Calculated properties

Task: estimate the r2SCAN on a learned potential's geometries result for one chlorine atom introduced into the amorphous TaC structure (average over structural realizations) (remark: a learned potential made the glass; too high, as those sites weren't relaxed in DFT).
Answer: median energy of metastable sites above the most stable site 4.59 eV